First-principles data

| Crystal | Space group | Functional | Shear modulus μ [GPa] | Young's modulus [GPa] |
|---|---|---|---|---|
| MoC | P2_13 | r²SCAN | 144 | 368 |
| HfTiO4 | C2/c | r²SCAN | 97 | 255 |
| Ta2Ga2C | P6_3/mmc | r²SCAN | 93 | 235 |
| Th3Mn | Cmcm | r²SCAN | 20 | 53 |
| Zn2SnSiP4 | I-4 | r²SCAN | 50 | 125 |
| Ba7MgIr8F48 | P1 | r²SCAN | 22 | 55 |
| FeGa4 | P4/mmm | r²SCAN | 24 | 65 |
| Lu2Hf3 | P2/m | r²SCAN | 43 | 108 |
| BaZr4Tc3Sb | P4/nmm | r²SCAN | 38 | 95 |
| Ruddlesden-Popper Ba2SnO4 | - | r2SCAN+rVV10 | 57 | 147 |
| Sc2TaC2N | P-3m1 | r²SCAN | 182 | 433 |
| Tl2SiF6 | P-3m1 | r²SCAN | 9.3 | 25.3 |
| Sc3SbTe3 | P2/m | r2SCAN+rVV10 | 32 | 77 |
| NiV2O6 | Pmc2_1 | r2SCAN+U | 29 | 77 |
| ScZnPO | R-3m | r²SCAN | 59 | 150 |
| Be2Zn3Al5As5Te5 | P-4 | r²SCAN | 37 | 93 |